First-principles data

- orthorhombic MoO₂F in No. 74: r2SCAN net magnetic moment μ 0.00 μ_B/atom
- Cr3Si-type Mo₃Si: r2SCAN net magnetic moment μ 0.00 μ_B/atom
- tetragonal TaBO₄ in No. 141: r2SCANh net magnetic moment μ 0.00 μ_B/atom
- hexagonal Re₄CN in No. 187: r2SCAN net magnetic moment μ 0.00 μ_B/atom
- cubic perovskite BaMoO3 in Pm-3m: r2SCAN net magnetic moment μ 0.00 μ_B/atom
- rhombohedral Mo₃Se₄ in No. 148: r2SCAN+rVV10 net magnetic moment μ 0.00 μ_B/atom
- Al5BO5 in P3: r2SCAN net magnetic moment μ 0.00 μ_B/atom
- Li2CaTe2 in P-3m1: r2SCANh net magnetic moment μ 0.00 μ_B/atom
- monoclinic ZnInAlO₄ in No. 10: r2SCAN net magnetic moment μ 0.00 μ_B/atom
- Ca2InGa in Fm-3m: PBEsol net magnetic moment μ 0.00 μ_B/atom
- monoclinic Nb₂O₃F₃ in No. 8: r2SCAN+rVV10 net magnetic moment μ 0.00 μ_B/atom
- monoclinic Li₂VO₃ in No. 15: r2SCAN+U (remark: the magnetic order is undecided) net magnetic moment μ 0.17 μ_B/atom
- hexagonal HgGe₄Si₃O₁₂ in No. 173: HSE06 net magnetic moment μ 0.00 μ_B/atom
- orthorhombic LiBe₂AlS₄ in No. 33: r2SCAN net magnetic moment μ 0.00 μ_B/atom
- monoclinic BiAlSe₂ in No. 15: r2SCAN+rVV10 net magnetic moment μ 0.00 μ_B/atom
- orthorhombic Ca₂PO₃N in No. 62: r2SCAN net magnetic moment μ 0.00 μ_B/atom